Computed values

| crystal | case | method | remark | result |
|---|---|---|---|---|
| dangling-bond center P2O≡In• near the interface between Al2O3 and an In-terminated InP(001) substrate | 0.4 Å into the InP from interface 2, the lower cation-terminated (001) face of InP against Al2O3, total charge 0, reaction: among the atoms of In• + HF, a step that breaks In-O, In-O, Al-O and O-H and forms In-O, In-O, In-O and O-H | HISS | one path at one site in one model; a more direct path may be much lower; not checked against measurements | transition-state energy relative to the isolated neutral dangling bond and gas-phase HF 0.51 eV |
| a Ga dangling bond (backed by three N) near the interface of SiO2 on the polar faces of Al0.25Ga0.75N | 0.6 Å into the Al0.25Ga0.75N from interface 1, the metal face, (0001), of Al0.25Ga0.75N against SiO2, total charge 0, reaction: among the atoms of Ga• + HF, a step that breaks O-H and forms O-H | RPBE | one path at one site in one model; a more direct path may be much lower; more than one step, with one saddle converged; not checked against measurements | transition-state energy relative to the isolated neutral dangling bond and gas-phase HF 0.75 eV |
| a Si dangling bond (backed by three O) near the interface of SiO2 on Si(001) (model 2) | 2.6 Å into the amorphous SiO2 from interface 1, total charge 0, reaction: Si• + HF → Si-F + H | r2SCAN | one path at one site in one model; the released atom ends up bonded, not free; not checked against measurements | transition-state energy relative to the isolated neutral dangling bond and gas-phase HF 0.49 eV; ΔE(∞), reactants and products each at infinite separation -1.11 eV |
| Si dangling bond back-bonded to three Si atoms near the Al2O3/Si(001) interface | 0.9 Å into the Si from interface 1, the upper (001) face of Si against Al2O3, total charge 0, reaction: Si• + HF → Si-F + H | RPBE | one path at one site in one model; the released atom ends up bonded, not free; more than one step, with one saddle converged; not checked against measurements | transition-state energy relative to the isolated neutral dangling bond and gas-phase HF 0.71 eV |
| three-coordinated Si dangling-bond site (all three neighbours Si) near the interface of HfO2/SiO2 on a Si(001) substrate | 0.6 Å into the Si from interface 4, the lower (001) face of Si against SiO2, total charge 0, reaction: Si• + HF → Si-F + H | RPBE | one path at one site in one model; the released atom ends up bonded, not free; not checked against measurements | transition-state energy relative to the isolated neutral dangling bond and gas-phase HF 1.47 eV; FS energy referenced to the separated reactants, neutral dangling bond and gas-phase HF 0.39 eV; ΔE(∞), reactants and products each at infinite separation 0.96 eV |
| Si dangling bond backed by three C near the nitrided SiO2/4H-SiC interface on the polar faces | 0.7 Å into the 4H-SiC from interface 1, the Si face, (0001), of 4H-SiC against nitrided SiO2, total charge 0, reaction: Si• + HF → Si-F + H | r2SCAN+rVV10 | one path at one site in one model; not checked against measurements | transition-state energy relative to the isolated neutral dangling bond and gas-phase HF 0.74 eV; ΔE(∞), reactants and products each at infinite separation -0.68 eV |
| unsaturated Si bond (backing atoms Ge, Ge, Si) in the vicinity of the boundary between HfO2/SiO2 and Si0.75Ge0.25(001) constrained to the Si in-plane lattice parameter | 0.6 Å into the Si0.75Ge0.25 from interface 4, the lower (001) face of Si0.75Ge0.25 against SiO2, total charge 0, reaction: Si• + HF → Si-F + H | HSE06 | one path at one site in one model; a route with other bond changes is lower; the released atom ends up bonded, not free; not checked against measurements | transition-state energy relative to the isolated neutral dangling bond and gas-phase HF 1.69 eV |